Calculated properties

NiCl_ads → Ni_ads + Cl_ads on NiSi2(111), Si-terminated was studied in r2SCAN+rVV10//rev-vdW-DF2 (remark: the same calculation in rev-vdW-DF2 missed its lab check), where its forward activation barrier from the adsorbed reactant equals 1.21 eV.

Within optB88-vdW//rev-vdW-DF2, CH3NH2* → CH3NH* + H* on the Mo/N-terminated β-Mo2N(001) surface (remark: the same calculation in rev-vdW-DF2 missed its lab check) is found to have a forward activation barrier from the adsorbed reactant of 1.09 eV and an apparent activation energy relative to the gas-phase reactant of -0.42 eV.

Within optB88-vdW//rev-vdW-DF2, the loss of one H atom from adsorbed (CH3)3CNH to the Mo(321) surface, leaving (CH3)3CN* and H* (remark: the same calculation in rev-vdW-DF2 missed its lab check) is found to have a forward activation barrier from the adsorbed reactant of 0.93 eV.

the reaction AlCpCl* → Al(Cp)* + Cl* on Al-terminated θ-CuAl2(001) was studied in optB88-vdW//rev-vdW-DF2 (remark: the same calculation in rev-vdW-DF2 missed its lab check), where its forward activation barrier from the adsorbed reactant equals 0.55 eV.

Within rev-vdW-DF2, the reaction SiH2Cl2* → SiH2Cl* + Cl* on Si-terminated HfSi(210) (axes b < c < a) (remark: this method missed its lab check; it probably has a faster way to split) is found to have a forward activation barrier from the adsorbed reactant of 0.19 eV and an apparent activation energy relative to the gas-phase reactant of -1.55 eV.

Within optB88-vdW//rev-vdW-DF2, the reaction SiCl2OH* → SiCl2* + OH* on Ru/Si-terminated CsCl-type RuSi(110) (remark: the same calculation in rev-vdW-DF2 missed its lab check) is found to have a forward activation barrier from the adsorbed reactant of 0.91 eV.

H atom transfer from adsorbed CH3CHCH3 to the Si-terminated C54-TiSi2(111) surface, leaving CH3CHCH2* was studied in optB88-vdW//rev-vdW-DF2 (remark: the same calculation in rev-vdW-DF2 missed its lab check), where its forward activation barrier from the adsorbed reactant equals 1.37 eV.

the reaction C2H2* → 2 CH* on Rh(111) precovered with 3.0 CHC per nm² (1.01 nm² cell) was studied in r2SCAN+rVV10//rev-vdW-DF2 (remark: the same calculation in rev-vdW-DF2 missed its lab check on clean surfaces' barriers; the slab's lower magnetic state isn't used), where its forward activation barrier from the adsorbed reactant equals 0.87 eV and its reverse barrier referenced to the products adsorbed separately equals 1.18 eV.